Calculated properties

| compound | symmetry | case | functional | remark | result |
|---|---|---|---|---|---|
| orthorhombic platinum vanadium sulfide (Pt3V2S8) | Pbam, orthorhombic | (100) surface plane, S termination above Pt, S, S, V and S, from the bulk band edges | hybrid DFT (HSE06) | - | IP 5.5 eV |
| La3CuSiSe7 | P63 | Si on Cu's site | r2SCAN+rVV10 with HSE06 band edges | further charges may be stable | transition level ε(3+/2+) measured from the VBM 0.38 eV; transition level ε(3+/2+) measured down from the CBM 1.90 eV; transition level ε(2+/+) measured from the VBM 0.97 eV; transition level ε(2+/+) measured down from the CBM 1.31 eV; transition level ε(+/-) measured from the VBM 2.00 eV; transition level ε(+/-) measured down from the CBM 0.28 eV |
| tetragonal AuBiOTe | P4/nmm, tetragonal | (001) surface plane, a half layer of Au termination above Te | DFT (r2SCAN) | - | work function 4.8 eV |
| monoclinic MnO16P4V3 | Pm, monoclinic | (010) surface plane, 2 O termination above MnVP2O4 | DFT (r2SCAN) | - | work function 6.2 eV |
| monoclinic zirconium tantalum carbide (Zr2TaC2) | C2/c, monoclinic | (010) surface plane, Zr termination above ZrC2 | DFT (r2SCAN) | - | surface energy per unit area 2.7 J/m² |
| orthorhombic Ge2N2O | Cmc21, orthorhombic | N self-interstitial (N_i) | hybrid DFT (HSE06) | further charges may be stable | transition level ε(-/3-) measured from the VBM 4.07 eV; transition level ε(-/3-) measured down from the CBM 0.36 eV |
| monoclinic intermetallic Ca13Al14 | C2/m, monoclinic | (10-1) surface plane, 2 Ca termination above Ca | DFT (r2SCAN) | - | surface energy per unit area 0.8 J/m² |
| CdAl4Sb4S | R3m | Mg on Al's site, site 3a at 0 0 0.39 | r2SCAN+rVV10 with HSE06 band edges | further charges may be stable | transition level ε(0/-) measured from the VBM 0.10 eV; transition level ε(0/-) measured down from the CBM 1.25 eV |